crystal; case; functional; remark; result
O adatom on Cp-covered Ru(0001) (1.9 Cp nm⁻²); lateral cell area: 1.59 nm²; rev-vdW-DF2; this method missed its lab check on clean surfaces; formation energy w.r.t. H2O(g) + H2(g) -0.57 eV
CH3C(O)CHCHCHCHCH/Mo(110) adsorption system; -; optB88-vdW//rev-vdW-DF2; the same calculation in rev-vdW-DF2 missed its lab check; energy of formation from CH4(g), H2O(g) and H2(g) 3.91 eV
CCHC on the (111) surface of rhodium precovered with 4.0 iodine atoms per nm²; lateral cell area: 1.01 nm²; optB88-vdW//rev-vdW-DF2; the same calculation in rev-vdW-DF2 missed its lab check on clean surfaces; "formation energy w.r.t. CH4(g) + H2(g) 4.55 eV; ΔΔE_ads vs. clean surface (positive = weaker binding) 0.55 eV"
an O vacancy holding one H in amorphous InGaZnO4 of low density (5.24 g/cm³); mean over sites, Fermi level at the conduction band minimum, against ½O2 and ½H2; HISS; "a learned potential made the glass; not checked against measurements"; ΔE_f (charge +1) 3.88 eV